Computed values

Ga6ZnCdLi2As8 (space group Pmm2) was studied in r²SCAN+rVV10, where its formation energy from the elements equals -0.45 eV per atom.

Within r2SCAN, RhCoSc2 (space group P4/mmm) is found to have a formation energy from the elements of -0.69 eV per atom.

SrTa2N4 (space group P21/c) was studied in HSE06, where its volume equals 17.3 Å^3/atom.

The (110) surface plane of Zn2GeSiAs4 (space group P222_1) was studied in r2SCAN, where its surface energy γ equals 0.73 J/m2.

Y3InN2 (space group P63/mmc) (spin-orbit: if heavy) was studied in r2SCAN, where its phonon-limited resistivity along the most conductive direction at 300 K equals 22.86 μΩ-cm, its resistivity anisotropy ρ_max/ρ_min equals 15.84, its ρph(77 K) from Ziman's formula (r2SCAN, with any SOC correction) equals 6.42 μΩ-cm, its phonon-limited TCR at 300 K (r2SCAN, including any SOC correction) equals 0.363 % per K, its Drude relaxation time at 300 K (r2SCAN, with any spin-orbit correction) equals 9.7 fs and its plasma frequency (r2SCAN, with any SOC correction) equals 3.89 eV.

Within G₀W₀@r²SCAN, ScSbTe (space group P4/nmm) is found to have a mean free path for inelastic scattering of 5 eV electrons at the G0W0 level of 1.6 nm.

Pb2FeTaO6 (lead iron tantalate) (space group I4mm) was studied in r²SCAN+U, where its net spin moment equals 0.00 μB/atom.

Within a symmetry test for piezoelectricity, Nb2Cs3SbO6F6 (space group P2/c) is found to have a largest ratio of the squared effective piezoelectric coefficient e31,f to the absolute permittivity of 0.0 GPa, a dh of 0.0 pC/N, a largest shear piezoelectric strain constant of 0.0 pC/N and a maximum thickness-shear mode (TSM) coupling k² of 0.0 %.